According to rev-vdW-DF2, the surface reaction CH₃CH₂OH_ads → CH₃CHOH_ads + H_ads on single-crystal Ni(111) (remark: this method missed its lab check) has an activation barrier from the adsorbed reactant of 0.77 eV and an energy of the transition state relative to the gas-phase reactant of 0.11 eV. According to r2SCAN+rVV10//rev-vdW-DF2, hydrogen loss from adsorbed CNH₂ (CNH₂* → CNH* + H*) on the Ni/Si-terminated NiSi(010) slab with bulk axes b < a < c (remark: the same calculation in rev-vdW-DF2 missed its lab check) has an activation barrier from the adsorbed reactant of 1.18 eV. According to optB88-vdW//rev-vdW-DF2, the reaction Hf(N(CH3)2)N* → Hf(N(CH3)2)* + N* on Hf/N-terminated HfN(100) (remark: the same calculation in rev-vdW-DF2 missed its lab check; the program warned about an electronic state; the saddle has no imaginary mode on a rigid slab; the top lies below the separated reactants or products) has an activation barrier from the adsorbed reactant of 2.60 eV. At the r2SCAN+rVV10//rev-vdW-DF2 level, the surface reaction CH₃N(CH₂)CH₃_ads → CH₃N(CH)CH₃_ads + H_ads on single-crystal Ru(0001) (remark: the same calculation in rev-vdW-DF2 missed its lab check) shows an activation barrier from the adsorbed reactant of 0.36 eV. According to optB88-vdW//rev-vdW-DF2, the reaction Al(CH3)3Cl* → Al(CH3)3* + Cl* on W(110) (remark: the same calculation in rev-vdW-DF2 missed its lab check; a bond is so stretched that an adsorbate may be little more than its pieces; the barrier may be far too high, as the path may not begin at the reactant's lowest pose; further bonds break past the saddle) has an activation barrier from the adsorbed reactant of 1.25 eV. At the r2SCAN+rVV10//rev-vdW-DF2 level, the reaction CH3CH(CH3)CH3* → CH3C(CH3)CH3* + H* on N/Ti-terminated TiN(100) (remark: the same calculation in rev-vdW-DF2 missed its lab check) shows an activation barrier from the adsorbed reactant of 1.53 eV and an energy of the transition state relative to the gas-phase reactant of 1.04 eV. According to RPBE//rev-vdW-DF2, F transfer from Al(CH₃CH(CH₂)CH₃)3F* to the Al/Ir-terminated IrAl(110) surface to give Al(CH₃CH(CH₂)CH₃)3* and F* (remark: a bond is so stretched that an adsorbate may be little more than its pieces; the barrier may be far too high, as the path may not begin at the reactant's lowest pose) has an activation barrier from the adsorbed reactant of 1.53 eV. At the rev-vdW-DF2 level, ring-opening reaction of cyclo[CCCHCHCH]* to adsorbed CHCHCHCC over Mo(111) (remark: this method missed its lab check) shows an activation barrier from the adsorbed reactant of 0.90 eV. At the optB88-vdW//rev-vdW-DF2 level, SiHN(CH₃)₂ dissociation into N(CH₃)₂ and SiH on the Si-terminated (011) surface of IrSi (lattice axes b < a < c) (remark: the same calculation in rev-vdW-DF2 missed its lab check) shows an activation barrier from the adsorbed reactant of 0.77 eV. According to r2SCAN+rVV10//rev-vdW-DF2, the reaction Ta((CH3)3CN)(N(CH3)2)3* → Ta(CH3C(CH2)(CH3)N)(N(CH3)2)3* + H* on Si-terminated TaSi2(10-12) (remark: the same calculation in rev-vdW-DF2 missed its lab check) has an activation barrier from the adsorbed reactant of 1.43 eV and an energy of the transition state relative to the gas-phase reactant of -1.15 eV. At the r2SCAN+rVV10//rev-vdW-DF2 level, the TaN(101̄1) surface reaction Ta(NH₂)Cl* → Ta(NH)Cl* + H* (ε phase, N-terminated slab) (remark: the same calculation in rev-vdW-DF2 missed its lab check) shows an activation barrier from the adsorbed reactant of 0.90 eV. According to optB88-vdW//rev-vdW-DF2, the surface reaction SiO(ads) → O(ads) + Si(ads) on Si-terminated C54-phase TiSi₂(111) (remark: the same calculation in rev-vdW-DF2 missed its lab check) has an activation barrier from the adsorbed reactant of 0.38 eV and an energy of the transition state relative to the gas-phase reactant of -1.84 eV. According to RPBE//rev-vdW-DF2, decomposition of adsorbed CH₃CO to adsorbed CH₃ and adsorbed CO on the Ir(211) surface has an activation barrier from the adsorbed reactant of 0.89 eV. At the RPBE//rev-vdW-DF2 level, the surface reaction cyclo[CCH₂CH₂CH(O)CHCH₂CH₂CH](ads) → cyclo[CCH(O)CH₂CH₂CCHCH₂CH₂](ads) + H(ads) on Rh(211) (remark: the top lies below the separated reactants or products) shows an activation barrier from the adsorbed reactant of 0.28 eV. At the rev-vdW-DF2 level, the loss of one H atom from adsorbed SiHI to the Co/Si-terminated CoSi(100) surface, leaving SiI* and H* (remark: this method missed its lab check; a bond is so stretched that an adsorbate may be little more than its pieces) shows an activation barrier from the adsorbed reactant of 0.09 eV. At the optB88-vdW//rev-vdW-DF2 level, the reaction HCO* → CO* + H* on Ni-terminated δ-Ni2Si(100) (axes b < a < c) (remark: the same calculation in rev-vdW-DF2 missed its lab check) shows an activation barrier from the adsorbed reactant of 0.86 eV. According to optB88-vdW//rev-vdW-DF2, COOH(a) → CO₂(a) + H(a) on the Al-terminated (100) face of RuAl (remark: the same calculation in rev-vdW-DF2 missed its lab check) has an activation barrier from the adsorbed reactant of 1.41 eV. According to optB88-vdW//rev-vdW-DF2, Mo(NH₂)Cl₃* dissociation to MoCl₃* + NH₂* on β-Mo₂N(001) (Mo/N termination) (remark: the same calculation in rev-vdW-DF2 missed its lab check) has an activation barrier from the adsorbed reactant of 1.04 eV. According to RPBE//rev-vdW-DF2, CHC* → CH* + C* on the Al-terminated θ-CuAl₂ (001) surface (remark: the surface itself rearranges) has an activation barrier from the adsorbed reactant of 0.93 eV. According to optB88-vdW//rev-vdW-DF2, the reaction Si(CH3)(OCH(CH2N(CH3)2)(CH3))* → SiOCH(CH2N(CH3)2)(CH3)* + CH3* on Cu(111) (remark: the same calculation in rev-vdW-DF2 missed its lab check) has an activation barrier from the adsorbed reactant of 1.47 eV. According to rev-vdW-DF2, the reaction Co(iPr-amd)2* → Co(CH3CH(CH2)NC(CH3)NCH(CH3)CH3)(iPr-amd)* + H* on Al/Co-terminated CoAl(110) (iPr-amd: N,N'-diisopropylacetamidinate) (remark: this method missed its lab check; the program warned about an electronic state) has an activation barrier from the adsorbed reactant of 0.47 eV. According to optB88-vdW//rev-vdW-DF2, scission of CH₃NHCH₂* into CH₃NHCH* and H* on Si-terminated MnP-type RhSi(011) (cell axes ordered b < a < c) (remark: the same calculation in rev-vdW-DF2 missed its lab check) has an activation barrier from the adsorbed reactant of 0.77 eV. According to RPBE//rev-vdW-DF2, AlH(CH₃)Cl(a) → Al(CH₃)Cl(a) + H(a) on the Al-terminated (110) face of Al₃Ti has an activation barrier from the adsorbed reactant of 0.36 eV and an energy of the transition state relative to the gas-phase reactant of -0.77 eV. At the r2SCAN+rVV10//rev-vdW-DF2 level, the surface reaction CH₂CC_ads → CHCC_ads + H_ads on single-crystal Co(0001) (remark: the same calculation in rev-vdW-DF2 missed its lab check) shows an activation barrier from the adsorbed reactant of 0.98 eV. At the optB88-vdW//rev-vdW-DF2 level, CH₃NH(a) → CH₃N(a) + H(a) on the Si-terminated (101̄2) face of NbSi₂ (remark: the same calculation in rev-vdW-DF2 missed its lab check) shows an activation barrier from the adsorbed reactant of 1.22 eV. At the rev-vdW-DF2 level, MoOBr₄* dissociation to MoOBr₃* + Br* over the hexagonal MoSi₂(101̄1) surface with Si termination (remark: this method missed its lab check; the surface itself rearranges) shows an activation barrier from the adsorbed reactant of 0.07 eV and an energy of the transition state relative to the gas-phase reactant of -3.39 eV. At the rev-vdW-DF2 level, the reaction Co(Me-amd)* → Co(CH3NC(CH2)NCH3)* + H* on Si-terminated CoSi2(111) (Me-amd: N,N'-dimethylacetamidinate) (remark: this method missed its lab check) shows an activation barrier from the adsorbed reactant of 1.57 eV. At the RPBE//rev-vdW-DF2 level, the reaction Al(CH3)2* → Al(CH3)* + CH3* on Al/Ni-terminated NiAl(110) precovered with 6.4 CH per nm² (0.94 nm² cell) (remark: the layer has a lower arrangement that the search missed) shows an activation barrier from the adsorbed reactant of 0.44 eV and an energy of the transition state less that on the clean surface, both relative to the gas of -0.21 eV. At the r2SCAN+rVV10//rev-vdW-DF2 level, the loss of one H atom from adsorbed CH₃CHNCH₃ to the Al/Rh-terminated RhAl(110) surface, leaving CH₃CNCH₃* and H* (remark: the same calculation in rev-vdW-DF2 missed its lab check) shows an activation barrier from the adsorbed reactant of 0.08 eV and an energy of the transition state relative to the gas-phase reactant of -1.21 eV.